DFT results

Crystal & Symmetry & System & lab value & Method & Remark & Calculated energy band gap [eV] \\
\hline
GeSi$_{5}$ & C222 & - & - & hybrid DFT (HSE06) & - & 1.06 \\
C$_{12}$H$_{12}$N$_{2}$Te$_{2}$ & P-1 & - & - & HSE06+D3(BJ) & - & 2.18 \\
α-anhydrous magnesium chloride & - & - & band gap 9.2 eV & DFT-LDA & - & 5.12 \\
Cd3PtGa3Ge2 & P-62m & at 6 GPa & - & LAK & - & 0.00 \\
Ag2SnSiTe4 & P1 & - & - & hybrid DFT (HSE06) & - & 0.39 \\
MgAu$_{2}$Zn$_{6}$ & C2/m & - & - & optB88-vdW & - & 0.00 \\
carbon dioxide & Pbcn & at 1.5 GPa & - & DD-r²SCANH & - & 11.79 \\
Li$_{2}$C$_{2}$N$_{2}$TeSe & P3m1 & - & - & LAK & - & 3.23 \\
Hf$_{5}$Mn$_{4}$Cu & P4/mmm & -2.4% uniaxial strain along [110] & - & hybrid DFT (HSE06) & - & 0.00 \\
Ag3PO4 & P-43n & +1.5% biaxial strain in the (001) plane & - & PBE0 & - & 2.49 \\
Mn$_{3}$PbGe$_{2}$ & P6/mmm & - & - & hybrid DFT (HSE06) & - & 0.00 \\
ZnBe$_{2}$S$_{3}$ & Cc & - & - & MS-PBEl & - & 3.62 \\
wurtzite InN & P63mc & +4.5% shear strain between [11-20] and [1-100] & unstrained InN (P63mc): band gap 0.7 eV (approximate) & hybrid DFT (HSE06) & - & 0.63 \\
Na$_{2}$MgCdF$_{6}$ & R3 & - & - & hybrid DFT (HSE06) & - & 6.46 \\
vanadium(IV) telluride & P6$_{3}$mc & - & - & DFT-LDA & - & 0.00 \\
Sb$_{4}$O$_{2}$S$_{2}$TeSe & P-1 & P-1 order with 100% unlike pairs & - & HSE06+D3 & doubtful: the cells may differ in a second way, such as a distortion that only some of them made, so their differences needn't come from the stated change & 1.31 \\
Pb$_{4}$CdS$_{2}$Se$_{3}$ & R3m & at 8 GPa & - & r²SCANh & doubtful & 0.61 \\
Pd3SeS5 & R3 & +1% biaxial strain in the (0001) plane & - & HSE06+D3(BJ) & - & 0.00 \\
Tl$_{2}$CdGeO$_{4}$ & I-4 & - & - & hybrid DFT (HSE06) & doubtful: it relaxed to a cell whose proportions differ from the given one's by over 8% & 3.05 \\
MnTiCl$_{6}$ & R-3 & +3.38% shear strain between [11-20] and [0001] & - & hybrid DFT (HSE06) & - & 2.74 \\
HfTi2Pt4Sb4 & Ama2 & - & - & hybrid DFT (HSE06) & - & 1.35 \\
Mn$_{4}$Fe$_{3}$Ni & P-4m2 & - & - & DFT (r2SCAN) & - & 0.00 \\
Ta2CrAg & P4/mmm & - & - & HSE12s & - & 0.00 \\
GaY$_{3}$N$_{4}$ & Imm2 & - & - & hybrid DFT (HSE06) & - & 1.48 \\
FeCu$_{7}$ & I4/mmm & - & - & hybrid DFT (HSE06) & - & 0.00 \\
NbPdSi & Pnma & +2% uniaxial strain along [100], other dimensions held & - & HISS & - & 0.00 \\
Cd2Zn3Ga3 & R32 & - & - & hybrid DFT (HSE06) & - & 0.00 \\
Sb$_{4}$AlP$_{5}$ & I-4m2 & - & - & DFT (PBEsol) & - & 0.00 \\
Sr$_{2}$LaO$_{3}$F & P4/nmm & - & - & CAM-B3LYP & - & 6.15 \\
CH$_{3}$F$_{2}$NOS & P-1 & +2% biaxial strain in the (100) plane & - & r²SCAN+D4 & - & 5.66 \\
AlBN$_{2}$ & P-4m2 & -1.5% biaxial strain in the (110) plane & - & HSE06@PBE & - & 3.86 \\
Nb$_{2}$IrGa$_{3}$ & R-3m & - & - & HSEsol & - & 0.00 \\